DFT results

When loss of one Br atom from adsorbed Al(CH3)2BrCl to the surface, forming Al(CH3)2Cl* and Br*, on Al-terminated Al3Ta(110) is calculated with r²SCAN+rVV10//rev-vdW-DF2 (remark: this method puts whole depositions too far uphill), the reaction energy (each species adsorbed separately) is -0.41 eV. We ran r²SCAN+rVV10 on single Au atom on suspended single-layer 1T-ZrS2 with one V_S in the top face (where it lands from above) and found that its Bader charge of Au is -0.58 e and its shortest Au-Zr distance is 2.84 Å. When an ordered monolayer of the thiol C11H24S (R-SH → RS* + ½ H2, R = undecyl) on clean Cu(100) (3.94 molecules per nm², 1 per cell) is calculated with rev-vdW-DF2 (remark: this kind of calculation missed its lab check; without the metal adatoms that real thiolates bind; such changes were mostly too negative), the change in work function on coating is -1.51 eV. We ran HSE06 on a Sn-on-As substitution in AsGa (in its lowest form at each charge) and found that its change in formation energy at a hydrostatic volume change of -1.5% (charge 0) is 89 meV, its change in formation energy at a hydrostatic volume change of +1.5% (charge 0) is -87 meV, its change in formation energy at -2% biaxial strain in the (001) plane in the most favourable orientation (charge 0) is 71 meV, its change in formation energy at +2% biaxial strain in the (001) plane in the most favourable orientation (charge 0) is -190 meV, its change in formation energy at -1% strain under uniaxial stress along [110] in the most favourable orientation (charge 0) is -7 meV and its change in formation energy at +1% strain under uniaxial stress along [110] in the most favourable orientation (charge 0) is -52 meV. When a-InGaZnO4 (cooled at 270 K/ps) with interstitial H (168-atom sample no. 7) is calculated with r2SCAN (remark: a learned potential made the glass; not checked against measurements), the mean energy over all O sites, relative to the most stable form found (charge +1) is 0.83 eV and the standard deviation of the energy over all O sites (charge +1) is 0.36 eV. We ran r²SCAN+rVV10 on the etch step (*Ge)3Ge(OH) + HF(g) → (*Ge)2GeF(OH) + *GeH (HF breaking the Ge-Ge back bond) on H/Ge(111) at a coverage of one H on every top-layer Ge atom (1.25 nm² cell) and found that its zero-point correction to the activation barrier (from the adsorbed state) is -0.16 eV. When MoF6 adsorbed on model ruthenium native oxide, disordered RuO2 on Ru(0001), OH density 3.8 per nm² (1.57 nm² cell) is calculated with RPBE//r²SCAN+rVV10 (remark: not checked against measurements; a structure isn't fully relaxed; its electronic state is in doubt; one patch of a glass that a learned potential made; the reference surface relaxed to a lower form), the molecular adsorption energy (negative if bound) is 0.42 eV. We ran r²SCAN+rVV10//rev-vdW-DF2 on W(110) with adsorbed SiH2Br2 (remark: the same calculation in rev-vdW-DF2 missed its lab check on binding energies; some starts fell apart, so it may be short-lived) and found that its harmonic free energy of adsorption at 10 Pa (200 °C) is -2.04 eV, its harmonic free energy of adsorption at 10 Pa (300 °C) is -1.78 eV and its harmonic free energy of adsorption at 10 Pa (400 °C) is -1.52 eV. We ran r2SCAN on B substituting for Si at the metastable form of the coincidence interface of C54 TiSi2(001) with N-terminated wurtzite AlN(000-1) (substituting on the most compressed Si site, one solute atom per 0.79 nm², matched at 4:9 surface cells, rotated by 0.1°, AlN strained by 2.5% and 1.9%, with a the shortest axis and c the longest) (remark: not checked against measurements; an idealized interface, with no sites tried inside the AlN; the clean interface may be only metastable) and found that its segregation energy from a substitutional site in bulk TiSi2 (negative if bound) is -0.36 eV. When AlH3Cl* dissociation to AlH3* + Cl* on the CoAl(110) surface exposing both Al and Co is calculated with rev-vdW-DF2 (remark: this method missed its lab check), the activation barrier from the adsorbed reactant is 0.11 eV. We ran PBE0-D3(BJ)//ωB97X-D3(BJ) on non-resonant production of the In⁺/F⁻ ion pair by electron impact on gaseous InF (remark: not checked against measurements) and found that its thermochemical threshold energy at 0 K is 7.82 eV. We ran r2SCAN on Cr in an interstitial position in Si (in the lowest form on its migration path) (remark: this method missed its lab check) and found that its relaxation volume (charge +1, Fermi level at the valence band top) is 7.7 Å³ and its relaxation volume (charge +1, Fermi level at the conduction band bottom) is 4.8 Å³.